{"formula": "Sm2SnS5", "sg": "Pbam, #55", "xc": "r2SCAN", "C11 [GPa]": 126, "C12 [GPa]": 42.0, "C13 [GPa]": 50.5, "C22 [GPa]": 138, "C23 [GPa]": 66.8, "C33 [GPa]": 161}
{"formula": "La3GeSi", "sg": "Pmmn, #59", "xc": "r2SCAN", "C11 [GPa]": 110, "C12 [GPa]": 41.7, "C13 [GPa]": 43.4, "C22 [GPa]": 46.3, "C23 [GPa]": 28.8, "C33 [GPa]": 114}
{"formula": "C7H9CuNO7P2", "sg": "P-1, #2", "xc": "r2SCAN+rVV10", "C44 [GPa]": 11.8, "C55 [GPa]": 19.8, "C66 [GPa]": 20.3, "C14 [GPa]": 5.5, "C15 [GPa]": -4.9, "C16 [GPa]": 2.1}
{"formula": "La2Ag3Sn2", "sg": "C2/m, #12", "xc": "r2SCAN", "C46 [GPa]": -8.5}
{"formula": "Mg3Pt4Ga", "sg": "I4/mmm, #139", "xc": "r2SCAN", "C11 [GPa]": 237, "C12 [GPa]": 122, "C13 [GPa]": 113, "C33 [GPa]": 213, "C44 [GPa]": 83.9, "C66 [GPa]": 110}
{"formula": "La3ZnIn", "sg": "Cmcm", "xc": "r2SCAN", "C44 [GPa]": 31.7, "C55 [GPa]": 15.2, "C66 [GPa]": 31.4}
{"formula": "Ti2Pd2GaBi", "sg": "I-42d, #122", "xc": "r2SCAN", "C11 [GPa]": 166, "C12 [GPa]": 104, "C13 [GPa]": 101, "C33 [GPa]": 166, "C44 [GPa]": 57.1, "C66 [GPa]": 56.7}
{"formula": "Ca2PdAlO6", "sg": "P21/c, #14", "xc": "r2SCAN", "C44 [GPa]": 108, "C55 [GPa]": 91.6, "C66 [GPa]": 73.3, "C15 [GPa]": -4.5, "C25 [GPa]": -6.4, "C35 [GPa]": 9.9}